Calculated properties

crystal  case  theory  remark  nearest-neighbour Si–Ni spacing (minimum) [angstrom]  nearest-neighbour Si–Al spacing (minimum) [angstrom]  Si solute Bader net charge [e]  dilation normal to the GB plane relative to the clean GB [angstrom]
Si occupying the Ni sublattice at the Σ9 (221)[1-10] symmetric tilt boundary of CsCl-structured NiAl  1.35 solute atoms per nm²  DFT-r2SCAN  a lower structure may exist  2.26  2.52  -1.23  0.06